rhombohedral Sr₂AuO₂Cl (R3̄m, rhombohedral)
functional: r2SCAN+D3(BJ)
remark: without LO-TO splitting
maximum zone-center phonon frequency (no LO-TO splitting): 603 1/cm

hexagonal RhCuAl₂ intermetallic (P6₃mc, hexagonal)
functional: TM
ΔHf: -0.49 eV atom⁻¹